Simulation summary

At the MACE-MPA-0+D3(BJ) (machine-learned potential) level, nickel dioxide in R-3m shows a volume of 10.3 Å³/atom.

At the DFT (r2SCAN) level, SrZrPt2 intermetallic in P4/mmm shows a volume of 21.8 Å³/atom.